Calculated properties

DFT-r2SCAN gives Y6CO2N3 (C2/m, No. 12) a free-carrier plasma frequency of 3.66 eV, a Fermi velocity vF (rms) of 7.45 ×10⁵ m/s, an interconnect figure of merit ρλ of 27.7 ×10⁻¹⁶ Ω m², a lowest plasma frequency ωp of 3.51 eV, a largest principal plasma frequency of 3.93 eV and a ρλ along the most favorable axis of 24.2 ×10⁻¹⁶ Ω m².

DFT-r2SCAN gives YbNi4P2 (P42/mnm) a free-carrier plasma frequency of 3.09 eV, a Fermi velocity vF (rms) of 2.38 ×10⁵ m/s, an interconnect figure of merit ρλ of 13.7 ×10⁻¹⁶ Ω m², a lowest plasma frequency ωp of 2.87 eV, a largest principal plasma frequency of 3.49 eV and a ρλ along the most favorable axis of 11.6 ×10⁻¹⁶ Ω m².

DFT-r2SCAN predicts that ordered W0.875Mo0.125 (Im-3m, No. 229) has a free-carrier plasma frequency of 7.48 eV, a Fermi velocity vF (rms) of 9.38 ×10⁵ m/s and an interconnect figure of merit ρλ of 8.76 ×10⁻¹⁶ Ω m².

DFT-r2SCAN predicts that ScIrAl (P-62m, No. 189) has a free-carrier plasma frequency of 3.58 eV, a Fermi velocity vF (rms) of 3.60 ×10⁵ m/s, an interconnect figure of merit ρλ of 14.9 ×10⁻¹⁶ Ω m², a lowest plasma frequency ωp of 2.73 eV, a largest principal plasma frequency of 4.87 eV and a ρλ along the most favorable axis of 7.72 ×10⁻¹⁶ Ω m².

r2SCAN+rVV10 predicts that Co2PtTe6 (P-31m, No. 162) has a free-carrier plasma frequency of 4.34 eV, a Fermi velocity vF (rms) of 6.50 ×10⁵ m/s, an interconnect figure of merit ρλ of 18.3 ×10⁻¹⁶ Ω m², a lowest plasma frequency ωp of 3.39 eV, a largest principal plasma frequency of 4.74 eV and a ρλ along the most favorable axis of 15.4 ×10⁻¹⁶ Ω m².

DFT-r2SCAN gives ScTa2Fe3 (P4/mmm, No. 123) a free-carrier plasma frequency of 3.17 eV, a Fermi velocity vF (rms) of 3.31 ×10⁵ m/s, an interconnect figure of merit ρλ of 17.5 ×10⁻¹⁶ Ω m², a lowest plasma frequency ωp of 3.10 eV, a largest principal plasma frequency of 3.20 eV and a ρλ along the most favorable axis of 17.4 ×10⁻¹⁶ Ω m².

DFT-r2SCAN gives Sc2Mg2Ti (I4/mmm) a free-carrier plasma frequency of 2.61 eV, a Fermi velocity vF (rms) of 3.50 ×10⁵ m/s, an interconnect figure of merit ρλ of 29.4 ×10⁻¹⁶ Ω m², a lowest plasma frequency ωp of 1.90 eV, a largest principal plasma frequency of 2.89 eV and a ρλ along the most favorable axis of 25.7 ×10⁻¹⁶ Ω m².

DFT-r2SCAN predicts that V3Zn2N (P4132) has a free-carrier plasma frequency of 1.41 eV, a Fermi velocity vF (rms) of 1.76 ×10⁵ m/s and an interconnect figure of merit ρλ of 46.1 ×10⁻¹⁶ Ω m².

DFT-r2SCAN gives MgCu2Ga4 (C2/m) a free-carrier plasma frequency of 6.75 eV, a Fermi velocity vF (rms) of 9.85 ×10⁵ m/s, an interconnect figure of merit ρλ of 11.3 ×10⁻¹⁶ Ω m², a lowest plasma frequency ωp of 5.91 eV, a largest principal plasma frequency of 7.89 eV and a ρλ along the most favorable axis of 8.79 ×10⁻¹⁶ Ω m².

DFT-r2SCAN predicts that Ti2Pd2Cu2InAl (P-4m2) has a free-carrier plasma frequency of 3.13 eV, a Fermi velocity vF (rms) of 3.40 ×10⁵ m/s, an interconnect figure of merit ρλ of 18.4 ×10⁻¹⁶ Ω m², a lowest plasma frequency ωp of 2.92 eV, a largest principal plasma frequency of 3.24 eV and a ρλ along the most favorable axis of 17.5 ×10⁻¹⁶ Ω m².

DFT-r2SCAN gives Pb2MnSbO8 (C2/m, No. 12) a free-carrier plasma frequency of 1.05 eV, a Fermi velocity vF (rms) of 2.48 ×10⁵ m/s, an interconnect figure of merit ρλ of 159 ×10⁻¹⁶ Ω m², a lowest plasma frequency ωp of 0.97 eV, a largest principal plasma frequency of 1.14 eV and a ρλ along the most favorable axis of 109 ×10⁻¹⁶ Ω m².

r2SCAN+rVV10 predicts that MgIn4SnSe8 (R3m, No. 160) has a free-carrier plasma frequency of 1.99 eV, a Fermi velocity vF (rms) of 3.69 ×10⁵ m/s, an interconnect figure of merit ρλ of 54.0 ×10⁻¹⁶ Ω m², a lowest plasma frequency ωp of 1.92 eV, a largest principal plasma frequency of 2.11 eV and a ρλ along the most favorable axis of 51.5 ×10⁻¹⁶ Ω m².

DFT-r2SCAN gives HfMn2 (P63/mmc) a free-carrier plasma frequency of 1.99 eV, a Fermi velocity vF (rms) of 2.25 ×10⁵ m/s, an interconnect figure of merit ρλ of 29.7 ×10⁻¹⁶ Ω m², a lowest plasma frequency ωp of 1.76 eV, a largest principal plasma frequency of 2.39 eV and a ρλ along the most favorable axis of 21.4 ×10⁻¹⁶ Ω m².

DFT-r2SCAN predicts that CaIrZnIn (C2/m, No. 12) has a free-carrier plasma frequency of 4.14 eV, a Fermi velocity vF (rms) of 5.13 ×10⁵ m/s, an interconnect figure of merit ρλ of 16.4 ×10⁻¹⁶ Ω m², a lowest plasma frequency ωp of 2.60 eV, a largest principal plasma frequency of 4.72 eV and a ρλ along the most favorable axis of 12.1 ×10⁻¹⁶ Ω m².

DFT-r2SCAN gives Ag4Au3Zn (Immm, No. 71) a free-carrier plasma frequency of 8.23 eV, a Fermi velocity vF (rms) of 12.8 ×10⁵ m/s, an interconnect figure of merit ρλ of 9.47 ×10⁻¹⁶ Ω m², a lowest plasma frequency ωp of 7.82 eV, a largest principal plasma frequency of 8.58 eV and a ρλ along the most favorable axis of 8.73 ×10⁻¹⁶ Ω m².

DFT-r2SCAN gives LaScPt2Zn (I-4m2, No. 119) a free-carrier plasma frequency of 3.73 eV, a Fermi velocity vF (rms) of 3.75 ×10⁵ m/s, an interconnect figure of merit ρλ of 14.6 ×10⁻¹⁶ Ω m², a lowest plasma frequency ωp of 3.46 eV, a largest principal plasma frequency of 3.86 eV and a ρλ along the most favorable axis of 13.3 ×10⁻¹⁶ Ω m².